First-principles data

Task: estimate the PBEsol+SOC result for tetragonal KCo2S2 [I4/mmm] (remark: doubtful: the result may owe much to the strain of another method's geometry).
Answer: largest atomic spin magnetic moment 1.758 Bohr magnetons

Task: estimate the DFT (PBEsol) result for cubic Fe6PtNi [Fm-3m] (under biaxial strain of +2.25% in the (110) plane, other dimensions fixed).
Answer: largest atomic spin magnetic moment 2.704 Bohr magnetons, strain energy 12.11 meV per atom and mean biaxial stress (tension positive) 8.081 GPa